First-principles data

RPBE gives IrAl$_{3}$ (P6$_{3}$/mmc) (Na3As-type structure, in shear on (01-10) along [2-1-10], other stresses relaxed) a τ$_{true}$ at shear strain γ = 19.2% of 7.35 GPa.